First-principles data

homogeneous gas reaction in which NbHCl4 and AlH3 swap ligands to yield NbH2Cl3 and AlH2Cl | PBE0-D3(BJ)//ωB97X-D3(BJ) (remark: not checked against measurements) | ΔH of reaction at 298 K -29.7 kJ/mol
baddeleyite (ZrO2), Ti_Zr-V_O associate, charge state 0, S = 1, O site with 3 Zr neighbors at 2.09 Å on average, approximate C1 symmetry | r²SCAN on HSE06 geometries | total spin-up minus spin-down population of the O atoms 0.35 electrons | total spin-up minus spin-down population of the Ti atoms 1.23 electrons | total spin-up minus spin-down population of the Zr atoms 0.42 electrons
GaN(0001) surface with 3/4 ML NH2 and 1/4 ML NH3 atop the surface Ga atoms, etch step *Ga + *NH2 + HF(g) + HF(g) → *Ga-F + HF(g) + NH3(g) (HF turning NH2 into NH3, with a second HF as the proton's relay), 1.05 nm² supercell | r²SCAN+rVV10 (remark: not checked against measurements; a barrierless path may exist; a higher saddle may lie on the way; the polar slab has an unscreened field; the saddle covers only a later part of the step; the saddle covers only part of the step) | Ea,rev (from the adsorbed products) 0.27 eV
reaction SiF3-OAl(OH)2(H2O) + H2O assisted by H3PO4 (aqueous Si–O cleavage, Al silicate cluster model), associative attack at 1 molar etchant, with 3 more water molecules included explicitly | PBE0-D3(BJ)/SMD//B3LYP-D4 (remark: this method missed its lab check; includes the metal's uptake of water; the metal may hold too few waters; forms with a further bridge, which can be much lower, were left out) | G(TS4) − G(separated reactants) for Si-O cleavage at 25 °C 22.6 kJ/mol | Gibbs energy ΔG of the post-reactive complex relative to the reactants at infinite separation (25 °C) -33.8 kJ/mol